Relaxed structures from a DFT study of Al on Y's site next to a vacancy of O in Y2O3 (Ia-3)

They can include metastable forms and reference structures, such as a clean host or a free molecule. Learned potentials proposed many of the starting structures, and made any amorphous part.

A periodic cell (AlO95Y63, charge +2), relaxed in HSE06:
159
Lattice="0 -10.5872 -10.5872 10.5872 0 10.5872 -10.5872 -10.5872 0" pbc="T T T"
O -1.617 -11.856 -9.436
O -4.148 -14.317 -9.324
O -6.586 -17.071 -8.98
Y -8.002 -18.487 -7.922
Y -4.963 -15.888 -7.926
Y -2.659 -13.237 -7.942
Y -0.358 -10.587 -7.943
O -6.582 -14.727 -6.91
O -4.026 -11.743 -6.903
O 1.281 -9.429 -6.888
O -6.406 -19.503 -6.621
O -1.169 -12.191 -6.575
O -4.139 -17.463 -6.538
O -3.7 -14.611 -6.458
O -1.612 -9.301 -6.453
O -9.001 -17.143 -6.443
Y -5.295 -13.23 -5.642
Y -0.024 -7.941 -5.626
Y -2.636 -16.211 -5.289
Y -7.943 -15.523 -5.288
Y -2.646 -10.932 -5.299
Y 2.687 -10.198 -5.312
Y 0.017 -13.23 -4.981
Y -5.275 -18.492 -4.928
O -1.575 -14.604 -4.152
O 1.716 -11.868 -4.242
O -3.665 -19.868 -4.103
O -6.907 -17.148 -4.143
O -3.685 -9.313 -4.107
O -1.148 -17.476 -4.017
O -6.462 -14.277 -4.036
O -4.122 -12.192 -4.031
O 1.189 -8.998 -4.049
O -1.185 -6.911 -4.01
O -4.017 -17.03 -3.686
O -9.341 -14.722 -3.697
O 1.293 -14.712 -3.696
O -1.233 -11.742 -3.712
O 4.037 -9.416 -3.72
Y -5.648 -15.879 -2.653
Y -0.32 -15.874 -2.657
Y -2.628 -13.237 -2.668
Y 2.658 -13.227 -2.652
Y 0.349 -10.577 -2.662
Y -2.636 -18.492 -2.622
Y -7.938 -13.241 -2.648
Y -4.942 -10.602 -2.648
Y 5.643 -10.564 -2.648
Y -2.662 -7.956 -2.613
Y 2.641 -7.933 -2.639
Y -0.354 -5.311 -2.633
O -1.251 -20.009 -1.607
O 1.291 -17.035 -1.601
O -4.006 -14.744 -1.633
O -6.556 -11.752 -1.648
O 4.034 -11.737 -1.62
O -1.291 -9.483 -1.569
O 1.249 -6.473 -1.599
O -1.145 -14.278 -1.28
O 1.171 -12.186 -1.31
O 6.45 -8.98 -1.269
O 4.125 -6.908 -1.272
O -1.182 -3.706 -1.263
O -1.58 -17.147 -1.156
O -6.906 -14.637 -1.186
O 3.694 -14.612 -1.171
O -9.412 -12.205 -1.246
O -3.665 -11.872 -1.173
O 6.893 -11.856 -1.201
O 1.588 -9.318 -1.165
O -4.145 -9.025 -1.154
O -1.61 -6.588 -1.141
Y -5.298 -13.245 -0.373
Y 0.011 -18.529 -0.344
Y 5.295 -13.233 -0.347
Y -0.024 -7.964 -0.318
Y -2.652 -15.554 -0.053
Y 2.646 -16.217 -0.003
Y -7.91 -10.995 0.027
Y 2.656 -10.919 -0.006
Y -2.679 -10.302 0.029
Y 7.943 -10.234 -0.003
Y 2.635 -5.645 -0.008
Y -2.658 -4.985 0.02
Y 0.041 -13.231 0.301
Y 5.289 -7.935 0.347
Y -5.344 -7.966 0.395
Y -0.015 -2.653 0.354
O -6.556 -12.359 1.126
O 1.607 -14.604 1.152
O -1.597 -11.9 1.168
O 3.686 -9.31 1.154
O -3.717 -6.671 1.176
O 6.888 -6.546 1.156
O 1.601 -4.028 1.164
O 1.156 -17.476 1.275
O -4.095 -14.27 1.262
O 4.135 -12.186 1.261
O -1.261 -9.024 1.303
O 9.423 -8.969 1.27
O 1.14 -6.916 1.277
O -6.852 -9.45 1.363
O -1.246 -14.748 1.58
O 1.255 -11.734 1.59
O 6.566 -9.414 1.605
O 4.016 -6.431 1.613
O -1.284 -4.149 1.604
O 1.257 -1.166 1.63
O -4.231 -9.708 2.05
Y -2.529 -13.372 2.547
Y 2.651 -13.218 2.642
Y 4.951 -10.58 2.647
Y 2.645 -7.945 2.647
Y 7.934 -7.923 2.642
Y 0.338 -5.296 2.648
Y 5.622 -5.275 2.628
Y 2.681 -2.642 2.555
Y 0.359 -15.882 2.655
Y -0.365 -10.589 2.661
Al -5.858 -10.146 2.727
Y -2.696 -7.986 2.741
O 1.264 -9.438 3.691
O -1.285 -6.482 3.688
O 9.307 -6.419 3.703
O 4.02 -4.076 3.712
O 4.237 -0.968 3.83
O 1.125 -14.244 4.014
O -1.34 -12.166 4.05
O 4.14 -8.975 4.024
O 6.442 -6.834 4.028
O 1.178 -3.684 4.011
O 3.687 -11.854 4.129
O 1.611 -6.558 4.136
O 6.881 -3.889 4.133
O -1.572 -9.319 4.189
Y 0.025 -7.922 4.964
Y 5.244 -2.677 4.981
Y 2.655 -10.242 5.298
Y 7.931 -5.628 5.313
Y 2.634 -4.951 5.285
Y -2.482 -10.839 5.496
Y 5.295 -7.937 5.643
Y 0.002 -13.249 5.654
O 6.505 -1.535 6.417
O 1.594 -11.86 6.451
O 3.697 -6.55 6.469
O 8.974 -4.019 6.458
O 1.173 -8.981 6.584
O 4.167 -3.666 6.553
O 4.038 -9.419 6.898
O 6.566 -6.457 6.919
O -1.227 -11.74 6.97
Y 2.662 -7.945 7.947
Y 0.404 -10.578 7.991
Y 4.95 -5.312 7.958
Y 7.941 -2.678 7.962
O 6.565 -4.14 8.982
O 4.16 -6.925 9.359
O 1.658 -9.308 9.476

A periodic cell (AlO95Y63, charge +2), relaxed in HSE06:
159
Lattice="0 -10.5872 -10.5872 10.5872 0 10.5872 -10.5872 -10.5872 0" pbc="T T T"
O -1.6 -11.855 -9.439
O -4.136 -14.311 -9.326
O -6.578 -17.053 -8.978
Y -7.961 -18.506 -7.911
Y -4.961 -15.881 -7.934
Y -2.654 -13.233 -7.943
Y -0.35 -10.583 -7.942
O -6.579 -14.723 -6.902
O -4.026 -11.744 -6.903
O 1.281 -9.435 -6.89
O -6.385 -19.631 -6.698
O -4.15 -17.467 -6.55
O -1.164 -12.19 -6.577
O -3.698 -14.607 -6.46
O -1.608 -9.308 -6.456
O -8.992 -17.145 -6.436
Y -5.296 -13.229 -5.64
Y -0.01 -7.948 -5.625
Y -2.648 -16.215 -5.294
Y -7.94 -15.525 -5.283
Y -2.647 -10.931 -5.298
Y 2.709 -10.231 -5.341
Y -5.295 -18.528 -4.976
Y 0.014 -13.223 -4.973
O -6.9 -17.156 -4.154
O -1.589 -14.604 -4.151
O 1.697 -11.873 -4.221
O -3.675 -19.871 -4.112
O -3.69 -9.317 -4.108
O -1.161 -17.477 -4.023
O -6.462 -14.274 -4.019
O -4.131 -12.188 -4.026
O 1.19 -8.998 -4.046
O -1.179 -6.912 -4.01
O -4.033 -17.031 -3.694
O -9.332 -14.717 -3.684
O 1.282 -14.719 -3.702
O -1.241 -11.743 -3.71
O 4.037 -9.424 -3.733
Y -0.334 -15.874 -2.66
Y -2.637 -13.232 -2.665
Y 0.351 -10.575 -2.664
Y 5.636 -10.568 -2.652
Y 2.644 -7.939 -2.651
Y -2.655 -18.492 -2.629
Y -5.642 -15.873 -2.645
Y -7.935 -13.236 -2.635
Y 2.647 -13.232 -2.645
Y -4.949 -10.593 -2.646
Y -2.656 -7.962 -2.611
Y -0.349 -5.315 -2.631
O -1.262 -20.003 -1.611
O 1.278 -17.032 -1.603
O -4.029 -14.708 -1.604
O -6.564 -11.745 -1.595
O 4.03 -11.742 -1.62
O -1.29 -9.478 -1.566
O 1.258 -6.471 -1.598
O -1.157 -14.278 -1.279
O 1.167 -12.19 -1.302
O 6.441 -8.985 -1.271
O 4.128 -6.893 -1.272
O -1.172 -3.704 -1.258
O -1.599 -17.142 -1.159
O 3.694 -14.615 -1.166
O -9.416 -12.191 -1.247
O -3.681 -11.87 -1.167
O 6.893 -11.859 -1.201
O 1.593 -9.318 -1.163
O -4.148 -9.018 -1.176
O -6.891 -14.592 -1.128
O -1.605 -6.587 -1.141
Y 0 -18.518 -0.342
Y -5.285 -13.19 -0.32
Y 5.294 -13.236 -0.347
Y -0.024 -7.967 -0.319
Y 2.643 -16.224 0.004
Y -2.663 -15.55 -0.049
Y -7.937 -10.934 0.003
Y 2.652 -10.924 -0.004
Y -2.707 -10.298 0.049
Y 7.942 -10.237 -0.006
Y 2.643 -5.644 -0.003
Y -2.649 -4.985 0.023
Y 0.035 -13.235 0.305
Y 5.287 -7.939 0.348
Y -5.346 -7.973 0.394
Y 0.001 -2.649 0.356
O 1.602 -14.607 1.155
O -1.606 -11.907 1.173
O 3.681 -9.311 1.157
O -3.71 -6.667 1.176
O 6.886 -6.546 1.159
O 1.65 -3.998 1.176
O 1.161 -17.485 1.278
O -4.122 -14.26 1.283
O 4.133 -12.189 1.262
O -6.347 -11.978 1.322
O -6.918 -9.372 1.276
O -1.265 -9.025 1.306
O 9.422 -8.973 1.268
O 1.139 -6.899 1.277
O -1.255 -14.758 1.583
O 1.251 -11.737 1.594
O 6.564 -9.417 1.603
O 4.016 -6.441 1.617
O -1.265 -4.142 1.604
O 1.292 -1.162 1.622
O -4.269 -9.764 1.92
Al -5.939 -10.396 2.492
Y -2.526 -13.381 2.561
Y 2.647 -13.222 2.644
Y 4.948 -10.582 2.647
Y 2.641 -7.946 2.647
Y 7.939 -7.929 2.644
Y 0.348 -5.285 2.648
Y 5.625 -5.293 2.64
Y 2.701 -2.612 2.606
Y 0.365 -15.897 2.657
Y -0.372 -10.593 2.658
Y -2.715 -7.996 2.73
O 1.254 -9.434 3.687
O -1.293 -6.483 3.673
O 9.31 -6.427 3.703
O 4.022 -4.095 3.703
O 4.114 -1.072 3.906
O 1.125 -14.249 4.02
O 4.133 -8.974 4.026
O 6.447 -6.849 4.033
O 1.21 -3.644 4.002
O -1.341 -12.17 4.054
O 3.684 -11.853 4.131
O 1.599 -6.549 4.137
O 6.884 -3.905 4.139
O -1.592 -9.324 4.181
Y 0.009 -7.922 4.953
Y 5.237 -2.699 5.003
Y 2.648 -10.241 5.295
Y 7.938 -5.637 5.317
Y 2.632 -4.955 5.29
Y -2.491 -10.846 5.496
Y 5.295 -7.94 5.646
Y 0.006 -13.253 5.659
O 6.504 -1.543 6.421
O 1.597 -11.859 6.457
O 3.695 -6.554 6.466
O 8.98 -4.023 6.461
O 1.162 -8.978 6.574
O 4.156 -3.683 6.563
O 4.026 -9.425 6.903
O 6.565 -6.46 6.918
O -1.231 -11.743 6.967
Y 2.65 -7.935 7.94
Y 0.389 -10.572 7.979
Y 4.95 -5.32 7.967
Y 7.944 -2.683 7.966
O 6.568 -4.145 8.984
O 4.147 -6.928 9.353
O 1.634 -9.303 9.459

A periodic cell (AlO95Y63), relaxed in HSE06:
159
Lattice="0 -10.5872 -10.5872 10.5872 0 10.5872 -10.5872 -10.5872 0" pbc="T T T"
O -1.579 -11.852 -9.427
O -4.126 -14.266 -9.32
O -6.556 -17.012 -8.959
Y -7.898 -18.58 -7.983
Y -4.942 -15.864 -7.943
Y -2.634 -13.228 -7.941
Y -0.327 -10.584 -7.941
O -6.562 -14.708 -6.897
O -4.02 -11.741 -6.899
O 1.309 -9.431 -6.899
O -6.213 -19.867 -6.756
O -4.151 -17.469 -6.562
O -1.146 -12.185 -6.566
O -8.96 -17.16 -6.462
O -1.587 -9.32 -6.455
O -3.682 -14.6 -6.448
Y -5.295 -13.228 -5.64
Y 0.024 -7.942 -5.642
Y -2.649 -16.223 -5.29
Y -7.939 -15.535 -5.302
Y -2.645 -10.928 -5.296
Y 2.677 -10.305 -5.33
Y -5.271 -18.574 -4.992
Y 0.004 -13.228 -4.941
O -6.885 -17.18 -4.178
O -3.684 -19.899 -4.126
O -1.601 -14.612 -4.135
O 1.573 -11.844 -4.102
O -3.691 -9.318 -4.124
O -1.161 -17.482 -4.02
O -6.454 -14.279 -4.021
O -4.142 -12.188 -4.021
O 1.161 -8.989 -4.027
O -1.16 -6.9 -4.029
O -4.034 -17.063 -3.705
O -9.317 -14.716 -3.688
O 1.271 -14.721 -3.687
O -1.28 -11.745 -3.693
O 4.032 -9.438 -3.745
Y -5.644 -15.899 -2.665
Y -2.638 -13.234 -2.66
Y 2.645 -7.954 -2.669
Y -2.65 -18.526 -2.64
Y -0.342 -15.882 -2.644
Y -7.945 -13.23 -2.634
Y 2.645 -13.23 -2.649
Y -4.949 -10.587 -2.637
Y 0.341 -10.585 -2.644
Y 5.637 -10.589 -2.648
Y -2.646 -7.94 -2.643
Y -0.344 -5.296 -2.65
O -1.282 -20.016 -1.605
O 1.272 -17.04 -1.6
O -4.026 -14.724 -1.615
O 4.021 -11.736 -1.607
O -1.292 -9.441 -1.583
O 1.271 -6.462 -1.613
O -6.552 -11.75 -1.53
O -1.162 -14.279 -1.267
O -9.429 -12.182 -1.275
O 1.156 -12.196 -1.26
O 6.447 -8.987 -1.27
O 4.134 -6.906 -1.284
O -1.152 -3.688 -1.27
O -1.602 -17.151 -1.154
O -6.884 -14.61 -1.158
O 3.687 -14.604 -1.151
O -3.674 -11.869 -1.176
O 6.899 -11.856 -1.162
O 1.601 -9.319 -1.161
O -4.139 -8.99 -1.243
O -1.602 -6.564 -1.161
Y -5.248 -13.249 -0.375
Y 0.004 -18.53 -0.345
Y 5.293 -13.233 -0.347
Y -0.012 -7.949 -0.345
Y 2.649 -16.23 0.009
Y -2.641 -15.542 0.002
Y -7.94 -10.853 0.011
Y 2.639 -10.937 0.002
Y -2.695 -10.247 0.022
Y 7.944 -10.244 0.001
Y 2.648 -5.641 -0.001
Y -2.641 -4.947 0.003
Y 5.291 -7.945 0.344
Y 0.026 -2.646 0.344
Y -0.01 -13.231 0.354
Y -5.33 -7.94 0.351
O -7.051 -9.136 0.955
O 1.592 -14.612 1.159
O -4.155 -14.289 1.244
O -1.623 -11.846 1.155
O 3.687 -9.322 1.16
O -3.681 -6.573 1.167
O 6.902 -6.57 1.157
O 1.611 -4.029 1.169
O 1.165 -17.495 1.279
O 4.128 -12.194 1.269
O -1.217 -8.983 1.276
O 9.435 -8.985 1.273
O 1.152 -6.91 1.266
O -1.298 -14.7 1.621
O 1.254 -11.742 1.613
O 6.565 -9.43 1.606
O 4.023 -6.464 1.596
O -1.266 -4.132 1.604
O 1.321 -1.155 1.604
O -4.147 -9.475 1.731
Y 0.349 -15.888 2.648
Y -2.709 -13.197 2.611
Y 2.641 -13.232 2.647
Y -0.369 -10.583 2.65
Y 4.945 -10.588 2.646
Y 2.644 -7.943 2.645
Y 7.945 -7.942 2.648
Y 0.343 -5.299 2.641
Y 5.632 -5.296 2.643
Al -5.325 -10.51 2.706
Y -2.675 -7.936 2.67
Y 2.631 -2.634 2.732
O -4.155 -11.575 3.663
O 1.26 -9.432 3.683
O -1.285 -6.456 3.69
O 9.321 -6.453 3.688
O 4.014 -4.172 3.683
O 1.153 -14.275 4.023
O -1.222 -12.19 4.013
O 4.134 -8.981 4.026
O 6.454 -6.892 4.025
O 1.142 -3.702 4.024
O 3.687 -11.853 4.132
O -1.612 -9.313 4.145
O 1.6 -6.568 4.133
O 6.892 -3.985 4.113
O 3.518 -1.469 4.33
Y -0.003 -7.939 4.948
Y 5.249 -2.631 4.949
Y -2.672 -10.917 5.295
Y 2.643 -10.238 5.292
Y 7.941 -5.63 5.284
Y 2.647 -4.956 5.3
Y -0.013 -13.232 5.63
Y 5.295 -7.939 5.643
O 1.603 -11.859 6.447
O 8.983 -4.023 6.45
O 3.688 -6.573 6.452
O 1.161 -8.978 6.554
O 4.139 -3.705 6.573
O 6.449 -1.602 6.554
O -1.281 -11.745 6.885
O 4.023 -9.439 6.908
O 6.567 -6.451 6.895
Y 0.337 -10.588 7.931
Y 2.647 -7.941 7.946
Y 4.952 -5.291 7.943
Y 7.941 -2.647 7.938
O 6.568 -4.133 8.985
O 4.139 -6.88 9.312
O 1.566 -9.327 9.389

A periodic cell (AlO95Y63, charge +2), relaxed in DD-r2SCAN (26.7% exact exchange):
159
Lattice="0 -10.5661 -10.5661 10.5661 0 10.5661 -10.5661 -10.5661 0" pbc="T T T"
O -1.597 -11.831 -9.422
O -4.128 -14.281 -9.309
O -6.564 -17.02 -8.96
Y -7.944 -18.469 -7.896
Y -4.953 -15.85 -7.92
Y -2.648 -13.206 -7.929
Y -0.346 -10.562 -7.928
O -6.566 -14.694 -6.89
O -4.018 -11.721 -6.89
O 1.28 -9.416 -6.878
O -6.366 -19.597 -6.691
O -1.161 -12.166 -6.565
O -4.141 -17.432 -6.539
O -8.974 -17.111 -6.424
O -3.69 -14.578 -6.448
O -1.604 -9.29 -6.445
Y -5.286 -13.203 -5.629
Y -0.009 -7.932 -5.613
Y -2.643 -16.181 -5.285
Y -7.926 -15.495 -5.274
Y -2.642 -10.908 -5.289
Y 2.706 -10.214 -5.334
Y -5.285 -18.491 -4.971
Y 0.014 -13.197 -4.966
O 1.695 -11.85 -4.214
O -3.669 -19.83 -4.105
O -6.888 -17.122 -4.148
O -1.585 -14.575 -4.144
O -3.682 -9.299 -4.101
O -1.159 -17.443 -4.017
O -6.449 -14.245 -4.013
O -4.123 -12.164 -4.02
O 1.189 -8.981 -4.041
O -1.177 -6.899 -4.003
O -4.026 -16.996 -3.688
O -9.314 -14.687 -3.678
O 1.279 -14.69 -3.696
O -1.238 -11.72 -3.704
O 4.029 -9.405 -3.728
Y -0.332 -15.843 -2.655
Y -2.632 -13.205 -2.66
Y 0.349 -10.554 -2.66
Y -2.651 -18.454 -2.625
Y -5.63 -15.84 -2.641
Y -7.92 -13.209 -2.631
Y 2.642 -13.208 -2.639
Y -4.941 -10.572 -2.641
Y 5.623 -10.547 -2.647
Y -2.651 -7.947 -2.606
Y 2.639 -7.923 -2.648
Y -0.347 -5.304 -2.627
O -1.26 -19.963 -1.611
O 1.275 -16.998 -1.601
O -4.022 -14.677 -1.601
O -6.551 -11.721 -1.592
O 4.022 -11.719 -1.619
O -1.287 -9.461 -1.563
O 1.255 -6.459 -1.596
O -1.155 -14.249 -1.277
O 1.165 -12.165 -1.3
O 6.428 -8.965 -1.27
O 4.12 -6.879 -1.27
O -1.168 -3.696 -1.256
O -1.596 -17.106 -1.158
O 3.686 -14.587 -1.163
O -9.397 -12.165 -1.246
O -3.673 -11.846 -1.166
O 6.879 -11.834 -1.199
O 1.591 -9.3 -1.163
O -4.14 -9 -1.175
O -6.878 -14.562 -1.126
O -1.602 -6.574 -1.14
Y 0 -18.481 -0.341
Y -5.274 -13.163 -0.317
Y 5.284 -13.21 -0.345
Y -0.024 -7.952 -0.317
Y 2.639 -16.191 0.003
Y -2.657 -15.519 -0.048
Y -7.92 -10.908 0.003
Y 2.647 -10.9 -0.006
Y -2.702 -10.279 0.05
Y 7.926 -10.218 -0.008
Y 2.637 -5.631 -0.004
Y -2.643 -4.977 0.021
Y 0.033 -13.209 0.302
Y 5.276 -7.922 0.344
Y -5.335 -7.96 0.392
Y 0.002 -2.644 0.353
O 1.599 -14.578 1.152
O -1.603 -11.882 1.17
O 3.674 -9.293 1.154
O -3.702 -6.654 1.172
O 6.873 -6.533 1.156
O 1.649 -3.989 1.174
O 1.16 -17.451 1.274
O -4.115 -14.232 1.28
O 4.125 -12.165 1.259
O -6.328 -11.947 1.323
O -6.901 -9.356 1.277
O -1.262 -9.005 1.302
O 9.404 -8.954 1.264
O 1.137 -6.885 1.274
O -1.253 -14.726 1.579
O 1.248 -11.714 1.59
O 6.551 -9.398 1.599
O 4.008 -6.428 1.613
O -1.262 -4.132 1.601
O 1.292 -1.159 1.618
O -4.262 -9.747 1.917
Al -5.926 -10.375 2.486
Y 0.362 -15.864 2.65
Y -2.525 -13.35 2.557
Y 2.642 -13.196 2.637
Y 4.94 -10.56 2.641
Y 2.636 -7.929 2.641
Y 7.923 -7.913 2.638
Y 0.347 -5.273 2.642
Y 5.612 -5.282 2.634
Y 2.7 -2.603 2.602
Y -0.367 -10.572 2.651
Y -2.71 -7.981 2.722
O 1.252 -9.415 3.679
O -1.29 -6.47 3.663
O 9.291 -6.414 3.694
O 4.016 -4.085 3.695
O 4.104 -1.068 3.896
O 1.122 -14.22 4.01
O -1.337 -12.146 4.046
O 4.125 -8.955 4.017
O 6.434 -6.837 4.024
O 1.21 -3.635 3.993
O 3.676 -11.829 4.122
O 1.597 -6.536 4.128
O 6.871 -3.898 4.131
O -1.588 -9.305 4.17
Y 0.01 -7.905 4.944
Y 5.227 -2.692 4.995
Y 2.643 -10.222 5.284
Y 7.922 -5.624 5.305
Y 2.629 -4.947 5.279
Y -2.489 -10.82 5.48
Y 0.004 -13.224 5.644
Y 5.285 -7.925 5.631
O 1.593 -11.834 6.443
O 8.961 -4.014 6.447
O 6.49 -1.54 6.41
O 3.687 -6.541 6.452
O 1.159 -8.959 6.559
O 4.147 -3.677 6.551
O 4.018 -9.407 6.889
O 6.552 -6.448 6.904
O -1.23 -11.72 6.951
Y 2.645 -7.919 7.923
Y 7.928 -2.675 7.948
Y 0.386 -10.551 7.962
Y 4.943 -5.31 7.951
O 6.555 -4.136 8.966
O 4.139 -6.916 9.334
O 1.631 -9.283 9.44

A periodic cell (AlO95Y63), relaxed in DD-r2SCAN (26.7% exact exchange):
159
Lattice="0 -10.5661 -10.5661 10.5661 0 10.5661 -10.5661 -10.5661 0" pbc="T T T"
O -1.577 -11.829 -9.408
O -4.117 -14.237 -9.301
O -6.543 -16.978 -8.94
Y -7.881 -18.542 -7.964
Y -4.934 -15.831 -7.927
Y -2.629 -13.202 -7.925
Y -0.325 -10.563 -7.924
O -6.549 -14.679 -6.884
O -4.012 -11.718 -6.885
O 1.306 -9.413 -6.885
O -6.196 -19.835 -6.746
O -1.144 -12.161 -6.552
O -4.144 -17.434 -6.549
O -8.94 -17.127 -6.45
O -3.674 -14.571 -6.435
O -1.584 -9.302 -6.441
Y -5.285 -13.202 -5.627
Y 0.023 -7.927 -5.629
Y -2.644 -16.189 -5.278
Y -7.923 -15.506 -5.291
Y -2.64 -10.905 -5.284
Y 2.67 -10.286 -5.318
Y -5.261 -18.538 -4.985
Y 0.004 -13.202 -4.933
O -6.872 -17.147 -4.17
O -3.677 -19.86 -4.117
O -1.598 -14.584 -4.126
O 1.57 -11.82 -4.093
O -3.684 -9.3 -4.115
O -1.159 -17.448 -4.012
O -6.441 -14.251 -4.013
O -4.134 -12.164 -4.013
O 1.159 -8.972 -4.019
O -1.158 -6.887 -4.021
O -4.027 -17.03 -3.698
O -9.299 -14.687 -3.681
O 1.268 -14.691 -3.679
O -1.278 -11.722 -3.685
O 4.024 -9.419 -3.737
Y -5.631 -15.868 -2.659
Y -2.633 -13.208 -2.654
Y 2.64 -7.939 -2.662
Y -2.645 -18.489 -2.634
Y -0.339 -15.85 -2.638
Y -7.929 -13.203 -2.629
Y 2.64 -13.204 -2.644
Y -4.941 -10.566 -2.632
Y 0.337 -10.565 -2.638
Y 5.624 -10.568 -2.643
Y -2.642 -7.925 -2.636
Y -0.342 -5.286 -2.644
O -1.279 -19.977 -1.602
O 1.269 -17.007 -1.596
O -4.018 -14.696 -1.612
O 4.013 -11.713 -1.603
O -1.291 -9.424 -1.578
O 1.268 -6.45 -1.609
O -6.54 -11.727 -1.532
O -1.16 -14.251 -1.263
O -9.409 -12.158 -1.271
O 1.153 -12.172 -1.256
O 6.434 -8.969 -1.267
O 4.125 -6.893 -1.281
O -1.15 -3.68 -1.267
O -1.598 -17.118 -1.152
O -6.87 -14.581 -1.155
O -3.667 -11.846 -1.173
O 6.885 -11.833 -1.16
O 1.598 -9.3 -1.158
O -4.132 -8.971 -1.239
O -1.6 -6.551 -1.158
O 3.679 -14.575 -1.149
Y -5.241 -13.221 -0.37
Y 0.005 -18.494 -0.342
Y 5.282 -13.207 -0.344
Y -0.012 -7.933 -0.342
Y 2.644 -16.196 0.01
Y -2.636 -15.513 0.003
Y 2.633 -10.913 0.002
Y -7.924 -10.832 0.012
Y -2.692 -10.228 0.024
Y 7.928 -10.225 0.001
Y 2.642 -5.629 -0.001
Y -2.636 -4.939 0.003
Y -5.319 -7.924 0.35
Y 5.281 -7.93 0.342
Y 0.025 -2.641 0.342
Y -0.011 -13.204 0.352
O -7.038 -9.116 0.953
O 1.588 -14.583 1.157
O -4.145 -14.264 1.241
O -1.621 -11.822 1.153
O 3.679 -9.304 1.158
O -3.673 -6.56 1.165
O 6.888 -6.558 1.155
O 1.609 -4.021 1.168
O 1.164 -17.461 1.278
O 4.12 -12.17 1.267
O -1.216 -8.964 1.274
O 9.416 -8.967 1.271
O 1.15 -6.897 1.264
O -1.295 -14.67 1.62
O 1.251 -11.719 1.611
O 6.552 -9.412 1.603
O 4.015 -6.451 1.593
O -1.263 -4.124 1.601
O 1.315 -1.153 1.602
O -4.142 -9.458 1.733
Y 0.346 -15.857 2.643
Y -2.706 -13.17 2.606
Y 2.636 -13.206 2.642
Y -0.367 -10.562 2.645
Y 4.936 -10.567 2.641
Y 2.639 -7.927 2.641
Y 7.929 -7.927 2.644
Y 0.341 -5.288 2.637
Y 5.619 -5.287 2.638
Al -5.305 -10.483 2.708
Y -2.669 -7.92 2.665
Y 2.628 -2.628 2.723
O -4.15 -11.547 3.656
O 1.256 -9.413 3.676
O -1.282 -6.443 3.683
O 9.302 -6.441 3.682
O 4.007 -4.165 3.676
O 1.151 -14.247 4.015
O -1.221 -12.167 4.005
O 4.125 -8.963 4.018
O 6.441 -6.879 4.017
O 1.139 -3.694 4.017
O 3.678 -11.83 4.125
O -1.61 -9.295 4.137
O 1.597 -6.555 4.126
O 6.879 -3.976 4.106
O 3.51 -1.467 4.324
Y -0.003 -7.923 4.941
Y 5.238 -2.626 4.941
Y -2.666 -10.895 5.286
Y 2.637 -10.219 5.282
Y 7.925 -5.616 5.274
Y 2.641 -4.947 5.289
Y -0.014 -13.206 5.617
Y 5.283 -7.923 5.63
O 1.599 -11.836 6.434
O 3.68 -6.56 6.44
O 8.964 -4.016 6.438
O 1.159 -8.96 6.542
O 6.436 -1.6 6.541
O 4.131 -3.697 6.56
O -1.278 -11.722 6.872
O 4.015 -9.42 6.895
O 6.554 -6.439 6.882
Y 0.334 -10.567 7.915
Y 2.642 -7.926 7.931
Y 4.943 -5.281 7.928
Y 7.924 -2.642 7.922
O 6.554 -4.125 8.968
O 4.132 -6.867 9.295
O 1.563 -9.309 9.371
